First-principles data

DFT-r2SCAN predicts that MgAl2SiAs4 (space group Pmn21) has a formation enthalpy of -0.5 eV/atom.

DFT-HSE06 predicts that Au₃AlCl₆ (gold aluminum chloride) (space group #12) has a calculated direct band gap of 3.18 eV.

DFT-HSE06 predicts that Th₂AsON (space group #119) has a net magnetization of 0.0 μB per atom.

DFT-r2SCAN gives La₂Lu₄O₉ (lanthanum lutetium oxide) (space group #12) a mean atomic volume of 14 Å³ per atom.

DFT-r2SCAN predicts that NaMgBi (space group P4/nmm) has a mean atomic volume of 29 Å³ per atom.

r2SCANh gives Cs₂TiO₂S (space group #63) a calculated direct band gap of 3.84 eV, a mass density of 4.52 g/cm^3 and an E_hull (compound itself excluded from the hull) of -7 meV/atom.

DFT-HSE06 gives CsCdI₃ (cesium cadmium iodide) (space group #12) a calculated direct band gap of 4.07 eV and a mass density of 3.52 g/cm^3.

DFT-r2SCAN predicts that CoVO(AsO₄) (space group #15) has a mean atomic volume of 12 Å³ per atom.

DFT-r2SCAN gives Rb₂BeTe₂ (rubidium beryllium telluride) (space group #72) a formation enthalpy of -1.0 eV/atom.

DFT-r2SCAN gives the Li-Ca-Zn compound LiCa₂Zn (space group #225) a mass density of 2.35 g/cm^3, an E_hull (compound itself excluded from the hull) of 31 meV/atom, an E_coh of 1.91 eV/atom and a total density of states (TDOS) at E_F of 0.90 per eV per atom.

DFT-r2SCAN predicts that the Y-Mn-Co compound Y₂MnCo₃ (space group #15) has a mean atomic volume of 16 Å³ per atom.

DFT-r2SCAN gives the Ti-Ag compound Ti₂Ag (space group #139) a net magnetization of 0.0 μB per atom.

an optimally tuned hybrid (PBE-based) predicts that SiBPO₆ (space group #19) has a calculated direct–fundamental bandgap difference (optimally tuned hybrid functional) of 0.00 eV, a tuned short-range Hartree–Fock exchange fraction of 39.0 % and a position variance ⟨r²⟩ − ⟨r⟩² of the tuning Wannier function of 1.20 Å².

DFT-r2SCAN gives IrSb (space group P63/mmc) a formation enthalpy of -0.2 eV/atom.

r2SCAN with spin-orbit coupling predicts that AgCd₂InSe₄ (silver cadmium indium selenide) (space group #82) has a valley splitting at the valence band maximum (r2SCAN) of 0.000 meV.

DFT-r2SCAN predicts that LaMgPd (space group P-62m) has a formation enthalpy of -0.7 eV/atom.

DFT-HSE06 predicts that FePS (space group #14) has a calculated VBM–CBM gap of 1.2 eV. When it is measured, the band gap is 0.25 eV (arsenopyrite type, ceramic, thermal gap, from resistivity above 500 K, resistivity vs temperature).

HSEsol predicts that KAg₃S₂ (potassium silver sulfide) (space group #164) has a net magnetization of 0.0 μB per atom.

evGW0 from r2SCAN predicts that B₃O₄F (space group #4) has a minimum direct band gap (evGW0) of 12.80 eV.

rev-vdW-DF2 gives Si₂O₃S (space group #5) a formation enthalpy of -2.3 eV/atom.

r2SCAN+U predicts that V₃F₁₀ (vanadium fluoride) (space group #12) has a mean atomic volume of 14 Å³ per atom.

DFT-r2SCAN gives YCrB4 (space group Pbam) a formation enthalpy of -0.7 eV/atom.

r2SCAN+rVV10 gives NdTcB₂O₈ (space group #2) (remark: 4f levels left out) a calculated direct band gap of 3.87 eV.

r2SCAN+rVV10 gives VReO₆ (vanadium rhenium oxide) (space group #1) a shear elastic modulus of 47.2 GPa and an elastic modulus of 108 GPa.